cyclo-C(CH2CH3)(O)CHCHCHCH adsorption structure on Ru(0001); r2SCAN+rVV10//rev-vdW-DF2 (remark: the same calculation in rev-vdW-DF2 missed its lab check); E_f [CH4(g)/H2O(g)/H2(g) reference]: 6.01 eV
fluorine interstitial in melt-quenched amorphous InGaZnO4 (270 K/ps), fluoride when the charge is -1, F bridging Zn, In and In at 2.21, 2.21 and 2.28 Å respectively, Fermi level at the CB minimum, chemical potential set by ½F2; HISS (remark: a learned potential made the glass; not checked against measurements; one site in one model); formation energy at charge -1: -3.58 eV
interstitial O in amorphous In-Ga-Zn-O with an In:Ga:Zn atomic ratio of 4:2:3, local structure when q = 0: peroxide unit, one O bound to Ga/Zn at 1.92/2.08 Å, the other to Zn/Zn at 1.94/1.99 Å, E_C − E_F = 0, energy referred to ½O2; DD-PBE0 (remark: a learned potential made the glass; not checked against measurements, and a related check on crystals missed; one site in one model); formation energy at charge 0: 1.08 eV; formation energy at charge -2: -1.27 eV
oxygen interstitial defect in a-Ga-Zn-O, Ga/Zn = 5/1, at a site where it rests at charge 0 as a peroxide ion, with O bonded to Ga at 1.84 Å, and O bonded to Ga at 1.87 Å, Ga at 1.93 Å, Fermi level at the conduction band minimum, against ½O2; DD-PBE0 (remark: a learned potential made the glass; not checked against measurements, and a related check on crystals missed; a single hole may be bound too weakly; one site in one model; a lower form of another sort isn't counted); formation energy at charge -1: -0.49 eV
CH3N(CH)NH on Pt(111); RPBE//rev-vdW-DF2 (remark: the same calculation in rev-vdW-DF2 missed its lab check); E_f [CH4(g)/NH3(g)/H2(g) reference]: 4.55 eV
CHOH adsorbed on Rh(211) precovered with 1.7 hfac per nm², 1.78 nm² cell, hfac: hexafluoroacetylacetonate; r2SCAN+rVV10//rev-vdW-DF2 (remark: the same calculation in rev-vdW-DF2 missed its lab check on clean surfaces; the search may have missed a lower arrangement of the layer; the slab's lower magnetic state isn't used); E_f [CH4(g)/H2O(g)/H2(g) reference]: 0.89 eV
Ta(CH3)(NH)Cl2 adsorbed on N-terminated ε-TaN(10-11); rev-vdW-DF2 (remark: this method missed its lab check; some starts fell apart, so it may be short-lived); E_f [Ta(s)/CH4(g)/HCl(g)/NH3(g)/H2(g) references]: -5.42 eV
N on O's site in amorphous Ga2O3, at an O site originally bonded to Ga at 1.82 Å, Ga at 1.84 Å, Ga at 1.89 Å, Fermi level at the conduction band minimum, against ½N2 and ½O2; DFT-r2SCAN (remark: a learned potential made the glass; not checked against measurements, and a related check on crystals missed; a single hole may be bound too weakly; one site in one model); formation energy at charge 0: 4.63 eV